Computed values

compound	space group	system	method	strain energy [meV/atom]	average in-plane stress (tensile positive) [GPa]
WMoN2	P3m1	+1.5% biaxial strain in the (10-10) plane	PET-OMAD-S (machine-learned potential)	6.245	6.318